Calculated properties

Q: What does DFT (PBEsol) give for Pt3Fe3Sb2As (#174) (in the Fe3Ni3Sb2As lattice)?
A: The density of states within about 0.2 eV of the Fermi level is 0.744 states/eV per atom, the spin polarisation near the Fermi level is -50.63 % and the largest spin moment on one atom is 2.101 μB.